Calculated properties

* low quartz (SiO2), pair made of B replacing Si and Hf replacing Si (B_Si–Hf_Si), charge -1, atom: B with 4 O at 1.46 to 1.49 Å, part of the defect: r2SCAN ΔSCF (remark: such values missed their lab check, which had only other elements) B 1s binding energy minus that of boron substituting for silicon in charge state -1 -0.39 eV, B 1s BE shift due to initial-state effects, relative to the B-on-Si defect at q = -1 -0.23 eV, final-state component of the B 1s CLS (vs. B_Si with q = -1) -0.16 eV
* 4H-SiC, pair made of B replacing C and O at an interstitial site (B_C–O_i), 4H polytype, charge -1, on the C site with 4 Si at 1.89 Å, atom: B with 1 O at 1.43 Å and 3 Si at 1.89 to 1.90 Å, part of the defect: r2SCAN ΔSCF (remark: such values missed their lab check, which had only other elements) B 1s binding energy minus that of boron substituting for silicon in charge state -1 -3.09 eV, B 1s BE shift due to initial-state effects, relative to the B-on-Si defect at q = -1 -3.06 eV, final-state component of the B 1s CLS (vs. B_Si with q = -1) -0.03 eV
* hexagonal BN, Si replacing B (Si_B), at the measured lattice, charge +1, atom: B with 3 N at 1.43 to 1.53 Å, 2.7 Å from the defect: HSE06 ΔSCF on r2SCAN geometries (remark: such values missed their lab check, which had only other elements) ΔEB(B 1s) relative to the perfect crystal 1.63 eV
* bare (0001) β-Si3N4, B atom (bonded to 3 Cl, and to N of the surface) of intact adsorbed BCl3, coverage 0.67 × 10¹⁴ cm⁻²: HSE06 ΔSCF on r2SCAN+rVV10 geometries (remark: not checked against measurements; the surface is metastable, as it has a lower form; at best metastable, as a reacted form is lower; less sure, as electrons probably drifted into a level that the hole pulls down) B 1s core-level shift with respect to B bound to 3 Cl atoms in gaseous BCl3 -0.37 eV